DFT results

Formula, Case, Method, Remark, Result
the gas-phase ion-pair formation e⁻ + ZrF4(NHMe2) → ZrF3(NHMe2)⁺ + F⁻ + e⁻, -, PBE0-D3(BJ)//ωB97X-D3(BJ), not checked against measurements, 0 K thermochemical threshold energy 9.02 eV
amorphous InGaZnO₄ cooled from the melt at 270 K/ps, "Ga atom (bonded to 4 O; 3.44 Å from the defect) at interstitial H (charge +1; as a hydroxyl; nearest metals Zn at 2.6 Å, Zn at 2.6 Å, Zn at 2.7 Å, In at 2.9 Å and Ga at 3.1 Å)", LAK on r²SCAN geometries, such values missed their lab check; a learned potential made the glass, ⁷¹Ga quadrupolar coupling constant C_Q 30.0 MHz
the reaction Ti(N(CH3)2)2Cl2* + Al(C2H5)2* → Ti(N(CH3)2)2Cl* + Al(C2H5)2Cl* on Al-terminated Al3Ti(110), -, rev-vdW-DF2, this method missed its lab check, transition-state energy relative to the separately adsorbed reactants 0.63 eV
fluorine-terminated m-HfO₂(-111) with a F surface density of 18.3 nm⁻², "ligand transfer F* + BCl3 → Cl* + BFCl2, which hands Cl to a top Hf atom (originally bonded to 5 F and 3 O), surface unit cell of 1.31 nm²", HSE06-D3(BJ)//r²SCAN+rVV10, "not checked against measurements; a surface atom is also pulled from its site; the starting site has a lower form; the surface is metastable, as it has a lower form", E(adsorbed products) − E(separated reactants) -0.37 eV
interstitial In atom in sp²-bonded a-BN, "q = +2, midgap Fermi level, mean over the most stable site in each supercell", r²SCAN+rVV10 on r²SCAN geometries, not checked against measurements; the glass is a bond-switching model; the glass settled further in some cells; charge or spin leaves the guest in some cells, solution energy referenced to bulk In 2.02 eV; solution energy relative to a free In atom -0.62 eV
gas-phase ion-pair formation e⁻ + Mo(EtCp)(CO) → Mo(EtCp)⁻ + CO⁺ + e⁻, -, r²SCAN-D4//ωB97X-D3(BJ), not checked against measurements, 0 K thermochemical threshold energy 15.25 eV
"NH₂/NH-terminated amorphous Si₃N₄ (4.3 NH₂/nm², 4.3 NH/nm²)", "reaction N-H* + HfCl4 → N-HfCl3* + HCl at a full inhibitor layer of butyltrihydroxysilane (bound by Si(nBu)(OH)3 + NH2* → SiC4H11O3* + NH3; 3.4 per nm²), less one molecule per cell,, 1.16 nm² surface unit cell", optB88-vdW//r²SCAN+rVV10, not checked against measurements; its edge-sharing tetrahedra may be unusually reactive; one patch of a glass that a learned potential made; the reference layer relaxed to a lower form; the slab has a lower form, "ΔE, separated reactants → adsorbed products -0.06 eV"
Ru(0001) surface with a 1/4 ML p(2×2) oxygen adlayer in hcp hollow sites, "surface Ru atom (bonded to O and 9 Ru, and to C and Co of the adsorbate; 1.1 Å below the adsorbate-free surface's top heavy atom; one of 2 alike) beside intact adsorbed CoCp(CO)2, coverage = 0.99/nm2", r²SCAN ΔSCF on r²SCAN+rVV10 geometries, "its lab check passed, but had no case like this", "EB(Ru 3d5/2) (EF = 0, calibrated to one experimental line) 280.16 eV; Ru 3d5/2 binding energy shift relative to the substrate peak 0.17 eV; initial-state term of ΔEB(Ru 3d5/2) relative to the substrate line 0.19 eV; final-state contribution to the Ru 3d5/2 core-level shift relative to the substrate peak -0.02 eV"